r2SCANh run on wolframite-type scandium tantalate (space group P2/c, #13) finished: computed Eg = 5.59 eV
r2SCANh run on In4Se3 (space group Pnnm) finished: computed Eg = 0.99 eV; vs measured: band gap 0.64 eV (orthorhombic, direct)
DFT-HSE06 run on pyrochlore yttrium pyrogermanate (space group Fd-3m, #227) finished: computed Eg = 5.28 eV
DFT-HSE06 run on SrSiF₆ (strontium hexafluorosilicate) (space group R-3m, #166) finished: computed Eg = 10.20 eV
DFT-HSE06 run on NaLa2TaO6 (space group P21/c) finished: computed Eg = 5.71 eV
DFT-PBEsol run on ordered Sc₃Te₀.₅Se₁.₅ (space group P2₁/m, #11) finished: computed Eg = 0.00 eV
DFT-r2SCAN run on BaBiO3 (space group Pm-3m) finished: computed Eg = 0.00 eV
DFT-HSE06 run on CaMg₃O₄ (space group Imm2, #44) finished: computed Eg = 4.59 eV
DFT-HSE06 run on CaTi2SnO6 (space group Amm2) finished: computed Eg = 2.78 eV
DFT-HSE06 run on NaAgO (space group I4/mmm) finished: computed Eg = 2.41 eV
DFT-r2SCAN run on La₅CO₄ (space group Immm, #71) finished: computed Eg = 0.00 eV
DFT-HSE06 run on AuPS₄ (space group P-1, #2) finished: computed Eg = 1.78 eV
HSE06+D3 run on Ag₂CdSiTe₄ (space group I-42m, #121) finished: computed Eg = 1.24 eV
DFT-r2SCAN run on Pm₅Ag₃ (space group P4/mmm, #123) (remark: 4f levels left out) finished: computed Eg = 0.00 eV
r2SCAN+rVV10 run on Y3InTe2 (space group C2/m) finished: computed Eg = 0.00 eV
DFT-HSE06 run on Tl₄SnSe₄ (space group P2₁/c, #14) finished: computed Eg = 1.65 eV; vs measured: band gap 1.5 eV
DFT-r2SCAN run on BaCd₂O₃ (space group Imm2, #44) finished: computed Eg = 0.87 eV
DFT-HSE06 run on Ag₂HgGeSe₄ (space group I-42m, #121) finished: computed Eg = 0.50 eV
DFT-r2SCAN run on Gd₂Au₃In₅ (space group Cmc2₁, #36) finished: computed Eg = 0.00 eV
DFT-HSE06 run on CdSe2O5 (space group C2/c) finished: computed Eg = 4.52 eV
DFT-HSE06 run on Ag2MgSiSe3S (space group Cm) finished: computed Eg = 1.91 eV
DFT-HSE06 run on CrCoSi (space group Pnma, #62) finished: computed Eg = 0.47 eV
DD-r2SCANH with spin-orbit coupling run on K₂PdS₂ (space group Immm, #71) finished: computed Eg = 2.72 eV
HSEsol run on ZnBeO2 (space group I-42d) finished: computed Eg = 4.64 eV
DFT-HSE06 run on patronite vanadium tetrasulfide finished: computed Eg = 2.47 eV; vs measured: band gap 1.0 eV (approximate)
r2SCAN+D4 run on ordered BiTe₀.₅S₂.₅ (space group Cmcm, #63) finished: computed Eg = 0.48 eV
DFT-HSE06 run on HgCd₄Ga₂Se₈ (space group I-4m2, #119) finished: computed Eg = 1.50 eV
DFT-HSE06 run on SrYAgS₃ (space group Cmcm, #63) finished: computed Eg = 2.65 eV
DFT-HSE06 run on Cu₂HgGeTeS₃ (space group Cm, #8) finished: computed Eg = 0.91 eV
r2SCAN+rVV10 run on Ca₁₀Sb₄O₃ (space group I4/mmm, #139) finished: computed Eg = 0.00 eV
DFT-HSE06 run on ZnIn₂SnP₄ (space group I-4, #82) finished: computed Eg = 1.46 eV
DFT-HSE06 run on Mg2HgCdS4 (space group I-42m) finished: computed Eg = 2.58 eV